ZrO$_2$ on Si(001) with an interfacial SiO$_2$ layer, O atom (bonded to 2 Si at 1.65 to 1.66 Å with an angle of 140°; 2.6 Å from the defect's centre; 2.9 Å into the amorphous SiO2 from the Si/SiO2 interface at the channel's upper face) at an O vacancy (charge 0; 2.2 Å into the amorphous SiO2 from the Si/SiO2 interface at the channel's upper face) in a stack by HSE06 (remark: one small model of the interface) → net charge on O from ground-state IAO population analysis -0.91 e
Al2O3 on cation-terminated In0.5Ga0.5As(001), O atom (bonded to 1 Si at 1.70 Å, 1 Al at 1.88 Å and 1 In at 2.36 Å; bonded to the added Si; 0.4 Å into the amorphous Al2O3 from the interface) at a Ga dangling bond (backed by two As and one O) with Si in place of the Ga (charge 0; 0.2 Å into the In0.5Ga0.5As from the interface) in a stack by HSE06 (remark: one small model of the interface; the alloy is an ordered stand-in) → net charge on O from ground-state IAO population analysis -0.83 e
HfO$_2$/Ge(001) stack, O atom (bonded to 2 Hf at 1.94 to 1.98 Å with an angle of 165°; 3.3 Å from the defect's centre; 2.3 Å into the amorphous HfO2 from the interface) at a Ge dangling bond (backed by two Ge and one O) with added F (charge 0; 0.2 Å into the amorphous HfO2 from the interface) in a stack by HSE06 (remark: one small model of the interface) → net charge on O from ground-state IAO population analysis -0.76 e
a-SiO$_2$/a-InGaZnO$_4$ stack, O atom (bonded to 1 H at 0.97 Å and 2 In at 2.09 to 2.13 Å; bonded to the added H; 0.9 Å into the amorphous InGaZnO4 from the interface) at a Ga vacancy with added 2 H (charge +1; 2.1 Å into the amorphous InGaZnO4 from the interface) in a stack by HSE06 (remark: one small model of the interface; includes a wider rearrangement of the stack; an unsure alignment; atoms move off their sites) → net charge on O from ground-state IAO population analysis -0.79 e
SiO$_2$/GaN(1-100) interface, O atom (bonded to 2 Si at 1.59 to 1.65 Å with an angle of 129°; 3.9 Å from the defect's centre; 3.3 Å into the amorphous SiO2 from the interface) at an N vacancy (charge +3; 0.6 Å into the GaN from the interface) in a stack by HSE06 (remark: one small model of the interface; includes a wider rearrangement of the stack; atoms move off their sites) → net charge on O from ground-state IAO population analysis -0.86 e
amorphous Al2O3 on amorphous InGaZn4O7, O atom (bonded to 1 H at 0.96 Å, 2 Zn at 1.96 to 2.07 Å and 1 In at 2.21 Å; bonded to the added H; 2.9 Å into the amorphous InGaZn4O7 from the interface) at Mg on Zn's site with added H (charge +1; 2.2 Å into the amorphous InGaZn4O7 from the interface) in a stack by HSE06 (remark: one small model of the interface) → net charge on O from ground-state IAO population analysis -0.97 e
monoclinic HfO2(001) on amorphous SiO2, O atom (bonded to 1 Si at 1.69 Å and 2 Hf at 2.14 to 2.19 Å; 2.7 Å from the defect's centre; 0.1 Å into the monoclinic HfO2 from the interface) at an O vacancy with added N (charge -1; 0.3 Å into the monoclinic HfO2 from the interface) in a stack by HSE06 (remark: one small model of the interface) → net charge on O from ground-state IAO population analysis -0.85 e
amorphous HfO$_2$ on single-layer WSe$_2$, O atom (bonded to 4 Hf at 2.11 to 2.27 Å; 2.6 Å from the defect's centre; 5.0 Å into the amorphous HfO2 from the interface) at an O vacancy (charge 0; 6.4 Å into the amorphous HfO2 from the interface) in a stack by HSE06 on HSE06+D3(BJ) geometries (remark: one small model of the interface) → net charge on O from ground-state IAO population analysis -0.80 e